- ordered YAl0.5Ga0.5O2S in I4mm, No. 107: PBEsol εs 11.4